Computed values

Formula, Space group, Theory, Formation energy [eV per atom]
tetragonal YBiO4 (yttrium bismuth oxide), I41/a, r²SCAN+rVV10, -2.27
rhombohedral intermetallic YBi4, R-3m, DFT (r2SCAN), -0.12
rhombohedral Zr7W16SbO64, R3, DFT (r2SCAN), -2.57
rhombohedral intermetallic Li2Ni2Ga3, R-3m, DFT (r2SCAN), -0.38